DFT results

Within rev-vdW-DF2, NH<sub>2</sub>NH* → NH<sub>2</sub>N* + H* on Ru(0001) (remark: this method missed its lab check) is found to have an activation energy from the adsorbed reactant of 1.28 eV.
Within r2SCAN+rVV10//rev-vdW-DF2, BH<sub>3</sub>* dissociation to BH<sub>2</sub>* + H* on Cl/Mo(110) with 8.9 Cl atoms/nm² (surface cell area 1.12 nm²) (remark: the same calculation in rev-vdW-DF2 missed its lab check on clean surfaces' barriers; the layer rearranges into a higher form than its reference, and a lower one may exist) is found to have an activation energy from the adsorbed reactant of 0.37 eV and a reverse barrier height, E<sub>b</sub>,rev, from products at infinite separation on the surface of 0.67 eV.